According to transition-state theory on HSE06-D3(BJ)//r²SCAN+rVV10, the reaction Cl* + H* → HCl(g) (recombinative desorption) at the two atoms of one dimer (Si-Cl and Si-H) on otherwise bare Si0.75Ge0.25(001)-2×1 (cell cross-section 2.41 nm² parallel to the surface) (remark: r2SCAN+rVV10 missed its lab check on barriers; a higher saddle may lie on the way; one random arrangement of the alloy; the products lie above the transition state; the saddle may be that of another motion; the surface rearranged as it relaxed) has a common logarithm of the reaction rate constant over the barrier (s⁻¹) at T = 400 °C of -3.9, a common logarithm of the reaction rate constant over the barrier (s⁻¹) at T = 600 °C of 0.4, a common logarithm of the reaction rate constant over the barrier (s⁻¹) at T = 800 °C of 3.0 and a common logarithm of the reaction rate constant over the barrier (s⁻¹) at T = 1000 °C of 4.9. At the transition-state theory on HSE06-D3(BJ)//r²SCAN+rVV10 level, the etch step (*Ge)2(*GeF)GeF → (*Ge)2GeF2 + *Ge (F moving from its neighbour; once the site has reacted with 1 F2) on bare Ge(100)-p(2×2) buckled-dimer surface (simulation cell with a 1.28 nm² cross-section parallel to the surface) (remark: r2SCAN+rVV10 missed its lab check on barriers) shows a log10(k [s⁻¹]) of the activated step at 25 °C of -12.3, a log10(k [s⁻¹]) of the activated step at 250 °C of -1.5 and a log10(k [s⁻¹]) of the activated step at 600 °C of 4.3. At the transition-state theory on ωB97M-V//r²SCAN+rVV10 level, the reaction H* + H* → H2(g) (recombinative desorption) at neighbouring atoms of two dimers in one row (Si-H and Si-H) on H-covered Si0.5Ge0.5(001)-2×1 (2.46 nm² cell) (remark: r2SCAN+rVV10 missed its lab check on barriers; one random arrangement of the alloy) shows a common logarithm of the reaction rate constant over the barrier (s⁻¹) at T = 400 °C of -6.9, a common logarithm of the reaction rate constant over the barrier (s⁻¹) at T = 600 °C of -2.1, a common logarithm of the reaction rate constant over the barrier (s⁻¹) at T = 800 °C of 1.0 and a common logarithm of the reaction rate constant over the barrier (s⁻¹) at T = 1000 °C of 3.1. At the transition-state theory on HSE06-D3(BJ)//r²SCAN+rVV10 level, the reaction N-WCl4* + NH3 → N-WCl3(NH2)* + HCl (co-reactant's ligand exchange; following N-H* + WCl5 → N-WCl4* + HCl; the grafted W is bonded to one N of the surface; one surface proton has also moved) on β-Si3N4(0001) with 6.0 NH2 and 6.0 NH per nm² (1.50 nm² cell) (remark: r2SCAN+rVV10 missed its lab check on barriers; the products lie above the transition state) shows a log10(k/s⁻¹) from the adsorbed state at 400 °C of 3.6. At the transition-state theory on HSE06-D3(BJ)//r²SCAN+rVV10 level, the reaction O-HfCl3* + Me2NNH2 → O-HfCl2(NHNMe2)* + HCl (co-reactant's ligand exchange; following O-H* + HfCl4 → O-HfCl3* + HCl; the grafted Hf is bonded to one O and one OH of the surface) on alpha-cristobalite SiO2 (101) surface, single silanol coverage 4.9 /nm² (cell cross-section 1.63 nm² parallel to the surface) (remark: r2SCAN+rVV10 missed its lab check on barriers; a barrierless path may exist; a lower path may exist; the products lie above the transition state; the saddle may be that of another motion) shows a log10(k/s⁻¹) from the adsorbed state at 400 °C of 7.5. At the transition-state theory on rev-vdW-DF2//r²SCAN+rVV10 level, the ligand transfer F* + AlCl(CH3)2 → Cl* + AlF(CH3)2, which hands Cl to a top Al atom (originally bonded to 6 F) on α-AlF3(01-12) at its sixfold site (1.92 nm² cell) (remark: r2SCAN+rVV10 missed its lab check on barriers; a higher saddle may lie on the way; a lower path may exist; the products lie above the transition state) shows a log10(k/s⁻¹) from the adsorbed state at 150 °C of -1.4, a log10(k/s⁻¹) from the adsorbed state at 250 °C of 1.2 and a log10(k/s⁻¹) from the adsorbed state at 350 °C of 3.0. At the transition-state theory on rev-vdW-DF2//r²SCAN+rVV10 level, the reaction O-H* + HfCl4 → O-HfCl3* + HCl (first ligand exchange) on hydroxylated α-Al2O3(1-102), with 4.1 terminal OH and 4.1 bridging OH per nm² (cell cross-section 1.22 nm² parallel to the surface) (remark: r2SCAN+rVV10 missed its lab check on barriers; the products lie above the transition state) shows a lg(k/s⁻¹), intermediate → TS, at 100 °C of -5.4, a lg(k/s⁻¹), intermediate → TS, at 200 °C of -1.3, a lg(k/s⁻¹), intermediate → TS, at 300 °C of 1.4 and a lg(k/s⁻¹), intermediate → TS, at 400 °C of 3.3. At the transition-state theory on rev-vdW-DF2//r²SCAN+rVV10 level, the reaction Cl* + H* → HCl(g) (recombinative desorption) at neighbouring atoms of two dimers in one row (Si-Cl and Si-H) on otherwise bare Si(001)-2×1 with one Sb atom paired with the first atom in its dimer (cell cross-section 2.36 nm² parallel to the surface) (remark: r2SCAN+rVV10 missed its lab check on barriers; the products lie above the transition state; the saddle may be that of another motion) shows a common logarithm of the reaction rate constant over the barrier (s⁻¹) at T = 400 °C of -4.2, a common logarithm of the reaction rate constant over the barrier (s⁻¹) at T = 600 °C of 0.0, a common logarithm of the reaction rate constant over the barrier (s⁻¹) at T = 800 °C of 2.6 and a common logarithm of the reaction rate constant over the barrier (s⁻¹) at T = 1000 °C of 4.4. According to transition-state theory on r²SCAN+rVV10, the reaction Si2H6(g) → Si2H5* + H* (dissociative adsorption; Si2H5 goes to the Si atom and H to the As atom) at the two atoms of one dimer (bare Si and bare As) on clean Si(001) 2×1 (cell cross-section 2.36 nm² parallel to the surface) (remark: this method missed its lab check on barriers; a lower path may exist) has a log10(k/s⁻¹) from the adsorbed state at 800 °C of 7.5 and a log10(k/s⁻¹) from the adsorbed state at 1000 °C of 8.3. According to transition-state theory on rev-vdW-DF2//r²SCAN+rVV10, the reaction N-H* + Hf(NMe2)4 → N-Hf(NMe2)3* + HNMe2 (first ligand exchange) on AlN(10-10) with NH2 on every surface Al and H on every surface N, one per atom (cell cross-section 0.93 nm² parallel to the surface) (remark: r2SCAN+rVV10 missed its lab check on barriers; a higher saddle may lie on the way; crowded by its periodic images) has a log10(k/s⁻¹) from the adsorbed state at 100 °C of 3.7, a log10(k/s⁻¹) from the adsorbed state at 200 °C of 5.6, a log10(k/s⁻¹) from the adsorbed state at 300 °C of 6.9 and a log10(k/s⁻¹) from the adsorbed state at 400 °C of 7.8. At the transition-state theory on HSE06-D3(BJ)//r²SCAN+rVV10 with a ωB97M-V cluster correction level, the reaction Si-H* + MoO2Cl2 → Si-MoO2Cl* + HCl (ligand exchange on a hydrogen-ended surface) on Si(100)-2×1 with both atoms of every dimer capped by a single H (cell cross-section 1.18 nm² parallel to the surface) (remark: not checked against measurements) shows a log10(k/s⁻¹) from the adsorbed state at 300 °C of 0.4 and a log10(k/s⁻¹) from the adsorbed state at 400 °C of 2.3. According to transition-state theory on HSE06-D3(BJ)//r²SCAN+rVV10, the reaction O-H* + HfCl4 → O-HfCl3* + HCl (first ligand exchange) on 4H-SiC(0001), with one OH on each top Si atom (cell cross-section 0.98 nm² parallel to the surface) (remark: r2SCAN+rVV10 missed its lab check on barriers; on the hexagonally stacked one of this polytype's two terraces) has a log10(k/s⁻¹) from the adsorbed state at 100 °C of 9.3, a log10(k/s⁻¹) from the adsorbed state at 200 °C of 9.9, a log10(k/s⁻¹) from the adsorbed state at 300 °C of 10.4 and a log10(k/s⁻¹) from the adsorbed state at 400 °C of 10.7.